{"compound": "gaseous C2N2", "system": "name: cyanogen", "method": "ωB97M-V without VV10//ωB97X-D3(BJ)", "magnitude of the dipole moment [D]": 0.00, "isotropic static electronic polarizability [Å3]": 4.89}
{"compound": "gaseous Pt(SiH2Cl)Cl3(CO)2", "method": "ωB97X-D3(BJ)", "permanent electric dipole moment (μ) [D]": 2.43}
{"compound": "C + P system (two neutral atoms in free space)", "system": "lowest-energy state found, μ > 0 for P(δ+) polarity", "method": "scalar-relativistic r2SCAN", "dipole moment with the atoms 0.3 Å apart [D]": -2.39, "dipole moment with the atoms 0.35 Å apart [D]": -2.31, "dipole moment with the atoms 0.4 Å apart [D]": -2.26, "dipole moment with the atoms 0.45 Å apart [D]": -2.17, "dipole moment with the atoms 0.5 Å apart [D]": -2.03, "dipole moment with the atoms 0.6 Å apart [D]": -1.71}
{"compound": "Kr + Rb system (two neutral atoms in free space)", "system": "lowest-energy state found, μ > 0 for Rb(δ+) polarity", "method": "scalar-relativistic r2SCAN", "dipole moment with the atoms 1.3 Å apart [D]": -0.74, "dipole moment with the atoms 1.4 Å apart [D]": -0.23, "dipole moment with the atoms 1.5 Å apart [D]": 0.10, "dipole moment with the atoms 1.6 Å apart [D]": 0.42, "dipole moment with the atoms 1.8 Å apart [D]": 0.52, "dipole moment with the atoms 2 Å apart [D]": 0.10}